DFT results

Q: What does r2SCAN+SOC give for RuNi₃Si₈ (space group Fmmm)?
A: The density of electronic states g(E) within roughly 0.4 eV on either side of the Fermi level is 0.204 states/eV per atom.

Q: What does hybrid DFT (HSE06) give for a neutral Mg-on-Sn antisite defect (Mg_Sn) (site 2 of 2) in MgSnSb (space group P1) (24-atom cell, from the pure elements) (remark: doubtful: it includes the strain energy of another functional's geometry)?
A: The formation enthalpy is 0.5 eV.

Q: What does hybrid DFT (HSE06) give for a (110)-oriented surface of BeCN₂ (space group I4̄2d) (8.1 Å film)?
A: The E_surf is 0.2 J/m².

Q: What does hybrid DFT (HSE06) give for Tl₂HfBr₂I₄ (space group C2/m)?
A: The min. internuclear distance is 2.572 Å.

Task: estimate the DFT (r2SCAN) result for the (001) surface of YPdGa (space group Pnma) (7.5 Å film).
Answer: vacuum work function 3.2 eV

Q: What does hybrid DFT (HSE06) give for the neutral Au self-interstitial (Auᵢ) in Sr₂Pd₃AuGa₄ (space group P4̄m2) (30-atom cell)?
A: The density of electronic states g(E) within roughly 0.4 eV on either side of the Fermi level is 0.389 states/eV per atom.

Q: What does DFT (r2SCAN) give for FePSe (space group P21/c)?
A: The formation energy from the elements is -0.3 eV atom⁻¹.

Q: What does DFT (r2SCAN) give for a neutral vacancy on the Sb sublattice (V_Sb) (site 1 of 2) in Al₄PAsSb₂ (space group R3m) (32-atom cell)?
A: The average displacement of first-nearest-neighbor atoms away from the defect site is -0.228 Å and the maximum change in position of a host atom is 0.424 Å.

Q: What does DFT (PBEsol) give for Ca₂Pd₂Cu (space group C2/m) (remark: doubtful: it relaxed to a cell whose proportions differ from the given one's by over 8%)?
A: The density of electronic states g(E) within roughly 0.4 eV on either side of the Fermi level is 0.366 states/eV per atom.

Task: estimate the DFT-LDA result for a (100)-oriented surface of MgAg₂GeS₄ (space group I4̄) (5.6 Å film).
Answer: calculated band gap 1.6 eV

Task: estimate the r2SCAN-L result for a 2D form of SiTe (space group R3̄m) (1 layer).
Answer: density of electronic states g(E) within roughly 0.2 eV on either side of the Fermi level 0.122 states/eV per atom

Q: What does MVS give for Cd substituting for Al (site 2 of 5) in Ga3Al5PAs7 (space group Pm) (10% Cd)?
A: The calculated largest eigenvalue gap in the neighborhood of the Fermi level is 2.053 eV and the calculated E_LUMO − E_HOMO is 0.000 eV.

Task: estimate the DFT (PBEsol) result for HfNb₂WSi₂ (space group Fmm2).
Answer: density of electronic states g(E) within roughly 0.4 eV on either side of the Fermi level 0.660 states/eV per atom, VRH shear modulus G 108.0 GPa, Young's modulus (Voigt–Reuss–Hill average) 275.8 GPa, Poisson's ratio νH in the Hill approximation 0.277, aggregate compressional wave velocity VP 5.789 km s⁻¹ and speed of sound (shear waves, polycrystal) 3.214 km s⁻¹

Q: What does DFT (PBEsol) give for the (100) surface of BaSrAl2 (space group Cmcm) (9.0 Å film)?
A: The E_surf is 0.7 J/m².

Q: What does DFT (r2SCAN) give for MgPb₃SnS₅ (space group R3m)?
A: The mean atomic volume is 24 Å^3/atom.

Q: What does PET-OMAD-S (machine-learned potential) give for a substitutional N impurity at the S site (N_S) (site 2 of 6) in Mo₃SnS₆Se₂ (space group P3m1) (1 in 18) (remark: doubtful: it includes the strain energy of another functional's geometry)?
A: The substitution energy E_sub is 1.9 eV.

Task: estimate the hybrid DFT (HSE06) result for Be₈S₇O (space group Imm2).
Answer: S–neighbour distance averaged over the 4 closest atoms 2.094 Å

Q: What does WC give for ScPd₁₄Zn (space group P4/mmm)?
A: The density of electronic states g(E) within roughly 0.4 eV on either side of the Fermi level is 1.100 states/eV per atom.

Task: estimate the DFT (r2SCAN) result for a substitutional Sb impurity at the Ge site (Sb_Ge) (site 1 of 3) in SrGe₂O₅ (space group P1̄) (1 in 8).
Answer: unit-cell edge length a 5.671 Å, b 5.680 Å, c-axis lattice parameter 7.065 Å, average bond length at the dopant site (6 nearest neighbors) 2.082 Å and volume change per atom 4.529 %

Q: What does DFT-LDA give for the (001) surface of SrSnF6 (space group Fm-3m) (13.1 Å film)?
A: The conduction band minimum below the vacuum level is 4.2 eV.

Task: estimate the hybrid DFT (HSE06) result for a (101̄0)-oriented surface of Mg₃VRh₄ (space group R3̄m) (3.7 Å film) (remark: doubtful: it includes the strain energy of another functional's geometry).
Answer: E_surf 2.0 J/m²

Q: What does DFT (r2SCAN) give for a neutral Se vacancy (4-fold site) in a sheet of YHSe2 (32-atom cell, from the pure elements)?
A: The formation enthalpy is 4.8 eV.

Task: estimate the hybrid DFT (HSE06) result for Fe₂PtNi (space group I4/mmm).
Answer: calculated band gap 0.0 eV

Task: estimate the DFT (PBEsol) result for a (001)-oriented surface of Fe₅Al₆ (space group Immm) (11.8 Å film).
Answer: mean distance to the closest neighbouring atom 2.420 Å, film thickness measured between the outermost atomic centers 10.09 Å and min. internuclear distance 2.367 Å